With DFT (r2SCAN), we obtain for SrAg2InF8 [P-1] a band gap pressure coefficient of 0.3 meV/GPa, a calculated derivative of the band gap with respect to ln V of -0.02 eV, a logarithmic volume derivative of the magnetic moment of 0.08 and a K of 52.8 GPa.